DFT results

Formula & Symmetry & Functional & Bulk elastic modulus [GPa] \\
\hline
Zn4SSe2Te & P3m1 & Stillinger-Weber (force field) & 85 \\